compound, space group, system, theory, mean isomer shift δ with respect to CaSnO3 or SnO2 [mm/s]
La3 Pd2 Sn2, "Pbcm, orthorhombic", 119Sn Mössbauer spectrum, DFT-r2SCAN, 1.74
Ni1 Sn2 Y1, "Pnma, orthorhombic", 119Sn Mössbauer spectrum, DFT-r2SCAN, 1.94
Sn2B2O5, P1, 119Sn Mössbauer spectrum, DFT-r2SCAN, 3.36
Pd1 Sn8 Y4, "Pmm2, orthorhombic", 119Sn Mössbauer spectrum, DFT-r2SCAN, 2.07
Ag3 Ba2 Sn4 Zn1, "P-4m2, tetragonal", 119Sn Mössbauer spectrum, DFT-r2SCAN, 2.11
Nb1 Pd2 Sc1 Sn2, "Pmn21, orthorhombic", 119Sn Mössbauer spectrum, DFT-r2SCAN, 1.57
Ga2 In12 Sn5, "C2/m, monoclinic", 119Sn Mössbauer spectrum, DFT-r2SCAN, 2.67
La2 Pd2 Rh1 Sc1 Sn3, "Amm2, orthorhombic", 119Sn Mössbauer spectrum, DFT-r2SCAN, 1.75